Simulation summary

Ba2ZnOsO6 (Fm-3m)
functional: DFT (r2SCAN)
site-averaged Os spin moment (incl. induced contributions): 1.97 μ_B